Calculated properties

aminated monoclinic HfO2(001) with 3.8 bridging NH2 and 3.8 bridging OH per nm², band of the symmetric N-H stretch of NH2 bonded to two Hf (one mode per cell) at the reacting site before the step N-H* + SiMe3(NMe2) → N-SiMe3* + HNMe2, 1.1 nm² surface cell; DFT-PBEsol (remark: not checked against measurements; rough, from few k-points); infrared intensity (per cell, summed over both in-plane directions): 0.3 km/mol
Al8SbAs7 [F-43m], Al-site Co (CoAl), ordered alloy, 16e, local environment 3As+1Sb, average bond 2.49 Å; DFT-HSE06 (remark: a further charge may be stable; this method missed its lab check); highest stable charge: 0.00 e; lowest stable charge: -1 e
MgO, O-site N next to Mg-site Na (NO–NaMg), charge +3, spin 1/2, about C1 symmetry, nucleus: O with 1 N at 1.36 Å, 3 Mg at 2.12 to 2.34 Å and 1 Na at 2.21 Å, 1.36 Å from the atom with the most spin; r2SCAN on HSE06 geometries; quadrupole coupling eQVzz/h of ¹⁷O: -13.1 MHz; net spin on the atom (in its Voronoi cell): 0.162 electrons
gaseous SiMe2(NC4H8), name: dimethyl(pyrrolidino)silicon; G0W0@ωB97X-D3(BJ)//ωB97X-D3(BJ) (remark: not checked against measurements); binding energy of occupied level 7 (counted from the highest, with levels of like energy grouped): 11.8 eV; binding energy of occupied level 8 (counted from the highest, with levels of like energy grouped): 12.2 eV; binding energy of occupied level 9 (counted from the highest, with levels of like energy grouped): 13.3 eV; binding energy of occupied level 10 (counted from the highest, with levels of like energy grouped): 13.8 eV; binding energy of occupied level 11 (counted from the highest, with levels of like energy grouped): 14.2 eV; binding energy of occupied level 12 (counted from the highest, with levels of like energy grouped): 14.4 eV
zinc-blende GaP [F-43m], Cu on Ga's site, charge -1, spin 1/2, about C1 symmetry, nucleus: P with 1 Cu at 2.30 Å and 3 Ga at 2.34 to 2.36 Å, 2.3 Å from the atom with the most spin; DFT-HSE06; net spin on the atom (in its Voronoi cell): 0.225 electrons; net s spin on the atom (in its PAW sphere): 0.014 electrons; net p spin on the atom (in its PAW sphere): 0.129 electrons; net d spin on the atom (in its PAW sphere): -0.001 electrons
alpha-Al2O3 [R-3c], La on Al's site next to interstitial H, in its lowest form at each charge; DFT-r2SCAN (remark: not checked against measurements); transition level above valence band (+1/-1): 4.78 eV; pressure coefficient of the transition level's height above the valence band (+1/-1): 8 meV/GPa; pressure coefficient of the transition level's depth below the conduction band (+1/-1): 42 meV/GPa
Si vacancy with added 2 H near the interface of pseudomorphic Si0.75Ge0.25 on Si(001), d_int = 3.4 Å (in Si, from interface #1); DFT-HSE06 (remark: one site in one model; this method missed its lab check); transition level above valence band of Si0.75Ge0.25 (0/-1): 0.63 eV
aqueous conversion of [ReO3(C4H5O6)(H2O)] (distorted octahedral, singlet, ligand bound by 1 alcohol O and 1 carboxyl O, protonated at alcohol O and carboxyl O ×2) to [ReO2(C4H4O6)(OH)(H2O)] (octahedral, singlet, ligand bound by 1 alcohol O and 1 carboxyl O, protonated at alcohol O and carboxyl O), balanced by liquid water; ligand, in any protonation state: L-tartrate; PBE0-D3(BJ)/SMD//B3LYP-D4 with no outer waters (remark: not checked against measurements); standard Gibbs energy change at 25 °C: 9.6 kJ/mol